First-principles data

DFT-HSE06 predicts that cubic Na4Ca4AsP3 [P-43m, #215] (remark: doubtful: it includes the strain energy of another functional's geometry) has an enthalpy of mixing ΔH_mix from the F-43m end members NaCaP and NaCaAs of 1.615 meV/atom. r2SCAN+D3(BJ) predicts that Cu2B2SSe3 [C2] (remark: doubtful: it includes the strain energy of another functional's geometry) has a heat of formation of -0.26 eV/atom. PET-OMat-S (machine-learned potential) predicts that tetragonal In3Ga2AlSb6 [P-4m2, #115] has a heat of formation of -0.11 eV/atom. DFT-r2SCAN gives C2NbMo3 [P-3m1] a cell volume per atom of 12.8 Å³ per atom.